DFT results

Mo2Si4O23P4 [No. 2]
functional: r2SCAN+U
largest spin moment within a sphere: 0.44 μB

SrBa3Po4 [No. 65]
functional: r2SCAN+rVV10
volume: 44 Å³/atom

Ba3MgAg3 intermetallic [No. 12]
functional: r2SCAN meta-GGA
resistivity times mean free path along worst axis: 37.3 ×10⁻¹⁶ Ω m²

MnGeO [No. 31]
functional: r2SCAN meta-GGA
resistivity times mean free path along worst axis: 83.1 ×10⁻¹⁶ Ω m²
spin polarisation of current: -2 %

Y3RuBr3 [P21/m]
functional: r2SCAN+rVV10
volume: 28 Å³/atom

strontium gallium silicide (Sr3Ga3Si2) [No. 63]
functional: r2SCAN meta-GGA
elastic constant (C11): 108 GPa
elastic constant (C12): 24.8 GPa
elastic constant (C13): 28.1 GPa
elastic constant (C22): 86.0 GPa
elastic constant (C23): 27.3 GPa
elastic constant (C33): 81.3 GPa

Mg8ZnGa2 intermetallic [No. 71]
functional: r2SCAN meta-GGA
quadrupole coupling size (Ga): 10.2 MHz
highest NQR line (Ga): 5.68 MHz

calcium copper nitride (Ca6Cu3N5) [No. 105]
functional: r2SCAN meta-GGA
bulk modulus: 80 GPa